First-principles data

Fe3BeSi2 [P-3m1] was studied in r2SCAN, where its G-modulus equals 144.3 GPa and its tensile modulus equals 358 GPa.

hexagonal ScZn<sub>2</sub> [P6<sub>3</sub>/mmc, No. 194] was studied in r2SCAN, where its G-modulus equals 60 GPa and its tensile modulus equals 147 GPa.

ScFeAs2 [P3m1] was studied in r2SCAN, where its G-modulus equals 22 GPa and its tensile modulus equals 59 GPa.

Within r2SCAN, Na5LiB6O12 [C2] is found to have a G-modulus of 96 GPa and a tensile modulus of 240 GPa.